Computed values

ordered In2S0.5Se0.5Te2 [Pm], fixed Sb4SSeTe4 cell
functional: r2SCAN+D3(BJ)
lowest zone-centre optic mode frequency (negative when imaginary): -31.19 1/cm